Calculated properties

Calculations on the gas-phase reaction Zr(MeCp)(OH)3 → Zr(MeCp)(OH)2 + OH with a collision-limit estimate on ωB97M(2)//PBE0-D3(BJ) (remark: not checked against measurements) yield a log10 k$_∞$ (s⁻¹), upper bound, 200 °C of -36.3, a log10 k$_∞$ (s⁻¹), upper bound, 300 °C of -26.9 and a log10 k$_∞$ (s⁻¹), upper bound, 400 °C of -20.3.

With r2SCAN+rVV10, we obtain for the reaction Si-O + H2O → Si-OH + H-O of one molecule with one Si-O bond in vitreous La$_2$Si$_2$O$_7$ (at a 1.64 Å scissile bond chosen as representative, where the attacked silicon has 4 O ligands and the leaving oxygen binds 1 Si and 2 La at 95° and 118° to the bond) (remark: barely checked against measurements; a learned potential made the glass; other bonds change too; probably about 0.2 eV too low, to judge by coupled cluster on molecules; the search is unsure in glasses with a metal; the highest of 3 saddles; includes the molecule's move from another atom, where it may react more easily; a higher saddle may lie on the way) an activation energy relative to the molecule's lowest-energy state next to the bond of 1.49 eV.